With r2SCAN+SOC, we obtain for a barium-for-calcium substitution in CaHfPd6 (P4/mmm) (1/4 substitution) a density of electronic states g(E) within roughly 0.4 eV on either side of the Fermi level of 0.449 states/eV per atom.
Calculations on a (110)-oriented RhPdAgIn surface (F-43m) (film thickness 4.5 Å) with MACE-MPA-0 (machine-learned potential) yield a specific surface energy of 1.0 J/m2.
With GGA-PBEsol, we obtain for RbNa2AsO4 (I222) a conduction-band effective mass of 0.43 m₀.
Calculations on a neutral selenium-on-sulfur antisite defect (site 3 of 7) in Hf3TiS7Se (Cm) (supercell size: 36 atoms, reference: pure elements) with rVV10 yield a defect formation energy of 0.6 eV.